DFT results

Crystal	Symmetry	Functional	Density of states within about 0.4 eV of the Fermi level [states/eV per atom]
TaNbC2	#187	PBEsol	0.741